First-principles data

dissociative electron attachment to gas-phase SiCl₂(py) yielding SiCl₂⁻ and pyridine, py: pyridine; PBE0-D3(BJ)//ωB97X-D3(BJ) (remark: not checked against measurements); thermochemical threshold energy at 0 K: -0.20 eV
Si₂H₆* → SiH₃SiH₂* + H* on the Si-terminated TaSi₂(10-12) surface; r2SCAN+rVV10//rev-vdW-DF2 (remark: the same calculation in rev-vdW-DF2 missed its lab check; it probably has a faster way to split; the saddle is mainly another motion than the bond's breaking; further bonds break past the saddle); energy of the transition state relative to the gas-phase reactant: -1.38 eV
AlZr₂ in I4/mcm, (001) top surface, current in that plane and perpendicular to [100], single crystal with fully diffuse surfaces; r2SCAN + a Boltzmann size-effect model (remark: not checked against measurements; its bulk resistivity comes from a calculation that missed its lab check); square-wire resistivity at 295 K (5 nm wide): 78.6 μΩ cm; square-wire resistivity at 295 K (10 nm wide): 64.8 μΩ cm; square-wire resistivity at 295 K (20 nm wide): 58.2 μΩ cm
the gas-phase reaction PtBr2 → PtBr + Br; a collision-limit estimate on ωB97M-V//PBE0-D3(BJ) (remark: not checked against measurements; spin-orbit coupling is treated only roughly; the program warned about an electronic state); log10 of an upper bound on the high-pressure rate constant in s⁻¹ (200 °C): -12.1; log10 of an upper bound on the high-pressure rate constant in s⁻¹ (300 °C): -7.0; log10 of an upper bound on the high-pressure rate constant in s⁻¹ (400 °C): -3.5
Cl-Ge(100) surface (2×1, 1 Cl on each dimer atom), etch step (*Ge)2(*GeCl)GeCl + HF(g) → (*Ge)2GeClF + *GeHCl (HF breaking the Ge-Ge dimer bond), 1.28 nm² cell; RPBE//r2SCAN+rVV10 (remark: not checked against measurements); adsorption energy before reaction (negative if bound): 0.21 eV; reaction energy (from the separated reactants to the product): 1.26 eV; reaction energy (from the separated reactants to the product, at the best site found): 1.04 eV
gas-phase reaction MoO2Br2 + B(OH)(OSiH3)2 → MoO2(OB(OSiH3)2)Br + HBr, second reactant: a molecular model of boron's hydroxyl; surface modeled: silica; r2SCAN-D4//ωB97X-D3(BJ) (remark: not checked against measurements); reaction enthalpy at 298 K: 23.3 kJ/mol
Ti₅Si₃ (pentatitanium trisilicide) in P6₃/mcm, Mo_Ti center, the lowest of the inequivalent sites, rich limits set by the pure elements or spontaneous vacancies, ignoring other compounds; RPBE on r2SCAN geometries (remark: not checked against measurements); solution energy (Ti-rich, Mo from bulk Mo): 0.14 eV; solution energy (Si-rich, Mo from bulk Mo): -1.06 eV
Al(EtCp)I2 adsorbed on Al/Ir-terminated IrAl(110); r2SCAN+rVV10//rev-vdW-DF2 (remark: the same calculation in rev-vdW-DF2 missed its lab check on binding energies); harmonic free energy of adsorption at 10 Pa (200 °C): -2.59 eV; harmonic free energy of adsorption at 10 Pa (300 °C): -2.27 eV; harmonic free energy of adsorption at 10 Pa (400 °C): -1.95 eV
amorphous 3:1:2 indium-gallium-zinc oxide, O atom (bonded to 2 In and 1 Zn at 1.94 to 2.14 Å), defect-free, quenched sample 5; r²SCAN (remark: such values missed their lab check; a learned potential made the glass; the sign means little, as η is near 1); quadrupole coupling C_Q of ¹⁷O: -5.74 MHz; field-gradient asymmetry η: 0.91
monoclinic (P21/c) ZrO2 with Y on 12.5% of the cation sites and compensating vacancies on 3.12% of the O sites, with the dopants clustered on neighbouring sites, stress-free, Zr28Y4O62 cell; r2SCAN+rVV10; density: 5.651 g/cm³; effective polar phonon frequency: 342 cm-1
wurtzite ZnO with Li on 4.17% of the cation sites and B on 4.17% of the cation sites, stress-free, one quasi-random Zn44Li2B2O48 cell; PBEsol (remark: the same calculation in HSE06 missed its lab check); calculated band gap (counting any defect levels): 0.8 eV
hexagonal RuHfP, r2SCAN structure; PBEsol + Boltzmann transport with a constant mean free path (remark: not checked against measurements); transverse orbital magnetoresistance Δρ/ρ (averaged over three axes, with field times mean free path at 100 T nm): 2.7 %; transverse orbital magnetoresistance Δρ/ρ (averaged over three axes, with field times mean free path at 1000 T nm): 63 %; longitudinal orbital magnetoresistance Δρ/ρ (averaged over three axes, with field times mean free path at 100 T nm): 1.2 %; longitudinal orbital magnetoresistance Δρ/ρ (averaged over three axes, with field times mean free path at 1000 T nm): 25 %